Calculated properties

| Crystal | Symmetry | Theory | Remark | Mixing enthalpy with respect to Fmmm LaTaN2O and Fmmm LuTaN2O [meV/atom] |
|---|---|---|---|---|
| orthorhombic LaLuTa2N4O2 | Fmm2, No. 42 | DFT-HSE06 | doubtful: the cell and its end members may not have kept one structure | 1.665 |